Computed values

At the DFT-HSE06 level, Ga4As2S3 (Cmc21) shows a calculated lowest direct bandgap of 2.76 eV and a calculated electronic band gap Eg with SOC included of 2.70 eV. According to DFT-HSE06, Ca3V2H4Si2O8 (I-42d) has a calculated lowest direct bandgap of 3.46 eV. At the DFT-r2SCAN level, trigonal B2BrMg2N4Y (P-3m1) shows a calculated lowest direct bandgap of 3.41 eV. According to DFT-HSE06, orthorhombic ordered In0.5Al0.5N (Pna21) has a calculated lowest direct bandgap of 2.81 eV. In experiments on In0.5Al0.5N (alloy, wurtzite, P63mc), the optical gap is 2.56 eV (film, sputtered on sapphire, degenerate n-type 10^20-10^21 cm-3, Burstein-Moss shifted). At the DFT-HSE06 level, monoclinic Mg5O9Zn4 (C2/m) shows a calculated lowest direct bandgap of 4.58 eV. According to DFT-HSE06, monoclinic K2P2S7Sm (C2) (remark: 4f levels left out) has a calculated lowest direct bandgap of 3.34 eV and a calculated electronic band gap Eg with SOC included of 3.32 eV. At the DFT-HSE06 level, Chevrel-phase Mo6S8Th shows a calculated lowest direct bandgap of 1.56 eV and a calculated electronic band gap Eg with SOC included of 1.36 eV. At the r²SCAN+U+rVV10 level, trigonal Cu3O6SnTl2 (P-3m1) shows a calculated lowest direct bandgap of 1.76 eV.